Crystal & Symmetry & Case & Method & Remark & Result \\
\hline
C in an interstitial site at the Al₃Sc(111)–Ru(0001) coincidence boundary & - & one solute atom per 0.87 nm², matched at 3:13 surface cells, rotated by 16.1°, Ru strained by 2.7% and 2.7% & RPBE & the same calculation in r2SCAN missed its lab check; an idealized interface, with no sites tried inside the Ru; the conductor would break within itself first & solute-induced change in the work of separation per solute atom in the Rice-Wang model, solute on the Al₃Sc side after fracture (negative = embrittling) -0.12 eV \\
gas-phase ion-pair formation e⁻ + GeH(OMe)3 → Ge(OMe)3⁺ + H⁻ + e⁻ & - & - & ωB97M-V//ωB97X-D3(BJ) & not checked against measurements & Eth (thermochemical, 0 K) 9.78 eV \\
gas-phase dissociative ionization e⁻ + BMe(NEt2) → BMe⁺ + NEt2 + 2 e⁻ & - & - & CCSD(T)//ωB97X-D3(BJ) & not checked against measurements & Eth (thermochemical, 0 K) 12.89 eV \\
shorted MIM capacitor with a wurtzite Al₀.₆₇Sc₀.₃₃N(0001) dielectric and Al(111) electrodes & - & 8 cation planes thick, ordered alloy with zigzag chains of the rarer cation, fcc Al strained to fit the film, abrupt single-domain model, with 2/3 N added for each outermost cation at its top interface, polarized away from the top interface & LDA on r2SCAN+rVV10 geometries & the same calculation in HSE06 missed its lab check; an electrode reconstructed & electron SBH at the interface on the tail side of the polarization vector 0.65 eV; EC − EF at the interface that the polarisation points towards 0.72 eV; hole SBH at the interface on the tail side of the polarization vector 2.10 eV; p-type Schottky barrier with polarisation pointing towards the interface 2.03 eV \\
fcc Ir(111)/bcc Ta(110)/fcc Ir(111) trilayer with a spacer 7 atomic planes thick & - & listed from the bottom up, matched at 6:5:6 surface cells, strained by up to 0.9%, each crystal's close-packed rows turned from the last one's by 19° then 19°, the two leads twinned & r2SCAN + Landauer transport & this method missed its lab check on sharp joins of pure metals; an idealized interface & specific resistance 1.49 fΩ m²; average reflection probability R 73.9 %; Landauer G/A 0.4958 ×10¹⁵ S/m² \\
substitutional Zn at a site 4.0 Å below the Rh(110) surface & - & - & rev-vdW-DF2 & run without spin, though it may be magnetic & height of Zn relative to the top atomic plane of the clean surface -3.91 angstrom; Δr(Zn) relative to the lattice site 0.04 angstrom; shortest Zn–Rh distance 2.67 angstrom; net Bader charge of Zn 0.47 e; maximum host-atom displacement 0.02 angstrom \\
baddeleyite-type HfO₂ & - & gold at the hafnium position & DD-RSH-CAM & - & nearest-neighbour distance dNN of Au (neighbour: O), charge -3 1.98 angstrom; off-center distance of the Au dopant, charge state -3 1.19 angstrom \\
CCC(C)O on Ru(10-11) & - & - & r2SCAN+rVV10//rev-vdW-DF2 & the same calculation in rev-vdW-DF2 missed its lab check & formation energy relative to CH₄(g), H₂O(g) and H₂(g) 5.72 eV \\
gaseous SnF(NH2) & - & name: amidofluorotin & binary-encounter-Bethe (BEB) theory on Hartree-Fock orbitals with an ωB97M-V threshold & not checked against measurements & maximum total electron-impact ionization cross section 7.11 Å²; electron kinetic energy at the ionisation cross-section peak (E_peak) 76 eV \\
gas-phase reaction WF6 → WF5 + F & - & - & ωB97M-V//PBE0-D3(BJ) & may be wrong, to judge by measurements & DH_298 (bond dissociation enthalpy) 477.9 kJ/mol; reaction Gibbs free energy at 298 K and 1 bar 425 kJ/mol; reaction Gibbs free energy at 500 K and 1 bar 389 kJ/mol; reaction Gibbs free energy at 700 K and 1 bar 354 kJ/mol \\
gaseous RuHF5 & - & - & PBE0-D3(BJ) & a species has a lower, rearranged form & total dipole moment 1.34 D; energy of the highest-lying occupied molecular orbital -10.49 eV; theoretical ΔE_HOMO-LUMO 4.12 eV; ZPE correction to the electronic energy 50.9 kJ/mol; standard molar entropy S°_m(298 K) 375 J/(mol K); harmonic frequency of the mode with the highest IR intensity 727 cm⁻¹ \\
cubic InP & F-43m & in biaxial tension in (110), equal strains in the plane, free along its normal & r2SCAN & - & average in-plane true stress at 0.8% biaxial strain 1.07 GPa; average in-plane true stress at 2% biaxial strain 2.61 GPa; average in-plane true stress at 4% biaxial strain 4.96 GPa; average in-plane true stress at 6% biaxial strain 7.01 GPa; average in-plane true stress at 8% biaxial strain 8.68 GPa; average in-plane true stress at 10% biaxial strain 9.99 GPa \\
splitting of chemisorbed CH₃Br into adsorbed CH₃ and a bromine adatom on Si-terminated WSi₂(112) with the tetragonal structure & - & - & optB88-vdW//rev-vdW-DF2 & the same calculation in rev-vdW-DF2 missed its lab check & activation energy from the adsorbed reactant 0.46 eV; ETS relative to the gas-phase reactant 0.00 eV \\
gas-phase dissociative electron attachment e⁻ + B(vinyl)3 → B(vinyl)2⁻ + C2H3 & - & - & r2SCAN-D4//ωB97X-D3(BJ) & not checked against measurements & Eth (thermochemical, 0 K) 3.45 eV \\
W(CO)6 adsorbed on bare bixbyite In2O3(111) & - & coverage 0.56 per nm², intact & r2SCAN+rVV10 & the gap nearly closes, so it's sensitive to the cell and method; a bond of the surface opens & deformation energy of the surface 1.66 eV; E_def(adsorbate) 2.23 eV; interaction energy of the strained adsorbate and surface in the distortion/interaction analysis -5.03 eV; non-local van der Waals contribution to the adsorption energy -0.56 eV \\
zinc blende GaN doped with 50% Sc on the cation sites & - & stress-free, one quasi-random Ga24Sc24N48 cell & r2SCAN & not checked against measurements & energy relative to the wurtzite phase 57.9 meV per formula unit \\
ZnEt2 adsorbed on chlorinated rutile TiO2(110), with 2.6 terminal Cl and 2.6 bridging Cl per nm² & - & coverage 0.87 per nm², intact & RPBE-D3//r2SCAN+rVV10 & not checked against measurements; depends on the slab's thickness; at best metastable, as a reacted form is lower in r2SCAN+rVV10 & energy of adsorption, negative when adsorption is favorable -0.86 eV \\
amorphous Ga-Zn oxide (Ga:Zn = 1:2) & - & Zn atom (bonded to 4 O and 1 H; to 4 O without the defect; 1.70 Å from the defect) at interstitial H (charge -1; as H on metal; nearest metals Zn at 1.6 Å, Zn at 1.7 Å, Zn at 2.9 Å, Ga at 3.0 Å and Zn at 3.2 Å) & r2SCAN & such values missed their lab check; a learned potential made the glass; usually not the lowest form at this charge & ⁶⁷Zn quadrupole coupling constant (C_Q) 15.5 MHz; EFG asymmetry parameter η 0.46 \\
In-Ga-Zn oxide (amorphous, 1:3:6 metal atomic ratio) & - & O atom (bonded to 4 Zn; 2.96 Å from the defect) at an O vacancy (charge +2; the missing O was bonded to 4 Zn; nearest metals Zn at 2.2 Å, Zn at 2.3 Å, Zn at 2.5 Å, Zn at 2.6 Å and Zn at 2.7 Å) & HSE06 on r2SCAN geometries & such values missed their lab check; a learned potential made the glass & ¹⁷O C_Q 3.29 MHz \\
isolated system of one neutral neon atom and one neutral lead atom & - & lowest electronic state found, relative to the separate atoms & scalar-relativistic r2SCAN & not checked against measurements & interaction energy at a separation of 0.25 Å 7896.4 eV; interaction energy at a separation of 0.3 Å 5083.3 eV; interaction energy at a separation of 0.35 Å 3437.5 eV; interaction energy at a separation of 0.4 Å 2415.5 eV; interaction energy at a separation of 0.45 Å 1739.7 eV; interaction energy at a separation of 0.5 Å 1273.3 eV \\
rutile TiO₂ supercell (8 formula units) containing 1 oxygen vacancy and 2 La substituting for Ti & - & lowest arrangement found, (110) film at -2% biaxial strain, space group P1, the ideal rutile cell's axes a ≤ b, single domain at 0 K and fixed strain & r2SCAN+rVV10 with PBEsol's Born charges and ε∞ & this method missed its lab check; the rutile cell is probably only metastable; the rutile cell is partly reconstructed; for one orientation of the dopants; undoped rutile TiO2 comes out much too soft & isotropic average of the static dielectric tensor 23.1; total (electronic + ionic) out-of-plane dielectric constant 13.6; static k-value in the a direction 20.2; static dielectric constant along b 20.6; static permittivity εc 28.7 \\
GaN & - & complex formed by a gallium-site vacancy and manganese at the gallium position, net spin 1 μB at charge +2 and 2 μB at charge +1 & r2SCAN & the spin is unsure; may be a broken-symmetry spin state; such barriers missed their lab check, and real ones can be far lower & classical activation energy for hole capture at charge +1, from the CC diagram 0.12 eV; Marcus hole-capture barrier, q = +1 0.11 eV \\
gaseous WFCl4⁻ & - & triplet, anion of: tetrachlorofluorotungsten & r2SCAN-D4//ωB97X-D3(BJ) & the singlet is spin-contaminated, so the true gap is probably about twice this & singlet–triplet electronic energy gap (ES − ET) 0.30 eV \\
amorphous SiO₂ with a methylated surface, used as a model of SiOCH, having 2.8 Si-CH₃ and 1.4 OH per square nanometer & - & reaction O-H* + Ru(cymene)(chd) → O-Ru(cymene)(chd·H)* (Ru(cymene)(chd) = (1,3-cyclohexadiene)(p-cymene)ruthenium), 1.45 nm² cell, gas at 10 Pa & transition-state theory on r2SCAN+rVV10 & this method missed its lab check on sticking probabilities; a lower path may exist; one patch of a glass that a learned potential made; the slab may have a lower form & Arrhenius activation energy of the surface reaction starting from the adsorbed state at 250 °C 0.92 eV; log10 of the forward prefactor in s⁻¹ at 250 °C, with the adsorbed state as the initial state 12.0; log10 k_fwd (k_fwd in s⁻¹, adsorbed reactant) at 250 °C 3.1; log kb (base 10, backward reaction, s⁻¹) at 250 °C 6.8; log₁₀ of the forward reaction rate per surface site (s⁻¹) at 250 °C, back reaction ignored -4.1 \\
aqueous [Cu(C2H3N3)(H2O)5]²⁺ & - & octahedral, doublet, ligand bound by 1 ring N, protonated at ring N; ligand, in any protonation state: 1,2,3-triazole & B3LYP-D4/C-PCM with no outer waters & - & highest normal-mode frequency (harmonic) 3839 cm⁻¹ \\
the gas-phase dissociative electron attachment e⁻ + Me2S2 → CH3SS⁻ + CH3 & - & parent molecule: dimethyl disulfide & ωB97M-V//ωB97X-D3(BJ) & not checked against measurements & Eth (thermochemical, 0 K) 0.81 eV \\
gaseous SiHEt & - & name: ethylhydridosilicon & ωB97M-V//ωB97X-D3(BJ) & - & EA (adiabatic) 0.67 eV \\
CO* → C* + O* on Mo(321) & - & - & RPBE//rev-vdW-DF2 & - & activation energy from the adsorbed reactant 0.62 eV; ETS relative to the gas-phase reactant -0.97 eV \\
Si vacancy on the Si/V-terminated (0001) surface of C40 VSi₂ & - & ideal cut & RPBE & the same calculation in r2SCAN missed its lab check on pure metals' adatoms; its lowest form is V vacancy plus V on Si's site; uses lower magnetic states in which it wasn't relaxed; this ideal face wouldn't be stable in equilibrium & migration energy along the faster of two perpendicular surface directions 0.44 eV; activation energy of diffusion, formation plus migration (along the faster of two perpendicular surface axes, stoichiometric crystal at 300 °C) 1.35 eV; migration barrier counted from the lowest metastable state on its path (along the faster of two perpendicular surface axes) 0.44 eV; migration energy along the slower of two perpendicular surface directions 0.83 eV; activation energy of diffusion, formation plus migration (along the slower of two perpendicular surface axes, stoichiometric crystal at 300 °C) 1.74 eV; migration barrier counted from the lowest metastable state on its path (along the slower of two perpendicular surface axes) 0.83 eV \\
clean Si(001)-(2×1) surface & - & band of the Sn-H stretch of SnH3 bonded to Si (the higher in wavenumber of 2 such; one mode per cell) at the reacting site after the step SnH4(g) → SnH3* + H* (at the two atoms of one dimer (bare Si and bare Si)), 2.4 nm² cell & PBEsol & the product may have lower forms & harm. freq. 1866 cm⁻¹ \\
reduced-density amorphous InGaZnO₄ (ρ = 5.24 g cm⁻³) & - & Ga atom (bonded to 4 O at 1.82 to 1.86 Å), defect-free, quenched sample 7 & r2SCAN & such values missed their lab check; a learned potential made the glass & ⁷¹Ga QCC (C_Q) -13.8 MHz; EFG asymmetry parameter η 0.64 \\
BSG (Si₃₀B₈O₇₂, B:Si = 4:15) & - & reaction B-O + H2O → B-OH + H-O of one molecule with one B-O bond, at one 1.36 Å bond picked as typical, with the attacked B bonded to 3 O, and the leaving O to 1 B and 1 Si at an angle of 125° to the bond & transition-state theory on r2SCAN+rVV10 & not checked against measurements; the glass is a bond-switching model; no tunnelling or back reaction & log10 of the frequency factor in s⁻¹ at 25 °C, zero-point term included 14.5; intrinsic rate constant at 400 °C with the molecule in place at the bond (log10 of the value in s⁻¹) 5.2; decadic logarithm of the rate in s⁻¹, normalised per bond, with the dissolved molecules in equilibrium with 1 bar of gas at 400 °C -0.2; log10 of the frequency factor in s⁻¹ at 400 °C, zero-point term included 13.5; intrinsic rate constant at 900 °C with the molecule in place at the bond (log10 of the value in s⁻¹) 8.5; decadic logarithm of the rate in s⁻¹, normalised per bond, with the dissolved molecules in equilibrium with 1 bar of gas at 900 °C 2.0 \\